Simulation summary

Al6Am4PoO12 (I-43m)
functional: r2SCAN
site moments (Am): 6.19 μB
site moments (Po): -0.06 μB

Li2CeUF8 (I-4, tetragonal)
functional: r2SCAN+U
site moments (Ce): 0.96 μB
site moments (U): 2.51 μB

BaAgPuTe3 (Cmcm, orthorhombic)
functional: r2SCAN+rVV10
site moments (Pu): 4.97 μB

Ni5Rh2 (C2/c, monoclinic)
functional: r2SCAN
site moments (Rh): 0.96 μB

Zr3Ti2Zn3 (Immm, orthorhombic)
functional: r2SCAN
site moments (Ti): 0.57 μB

EuNiIO6 (P312, trigonal)
functional: r2SCAN
site moments (Eu): 6.13 μB
site moments (Ni): 1.50 μB
site moments (O): 0.02 μB

Ag3ZrCl2F6 (C2/m)
functional: r2SCAN
site moments (Cl): 0.12 μB

TaFeNi2 (P4/mmm, tetragonal)
functional: r2SCAN
site moments (Ta): -0.36 μB
site moments (Fe): 1.89 μB
site moments (Ni): -0.16 μB

Fe3Co (R-3m, rhombohedral)
functional: r2SCAN
site moments (Fe): 2.80 μB
site moments (Co): 1.99 μB

Sc6AuBi2 (P-62m)
functional: r2SCAN
site moments (Au): 0.09 μB
site moments (Bi): -0.05 μB

LaCo2As2 (I4/mmm, tetragonal)
functional: r2SCAN
site moments (Co): 1.04 μB

RhPt9Al2 (P4/mmm)
functional: r2SCAN
site moments (Rh): 1.01 μB